DFT results

* AlGaN2 (P21/m): rev-vdW-DF2 volume 14.3 Å3/atom
* chalcopyrite CdSiAs2 (I-42d), (100) in-plane biaxial strain of -2.25%, no out-of-plane cell relaxation: hybrid DFT (HSE06) m_e* 0.32 m_e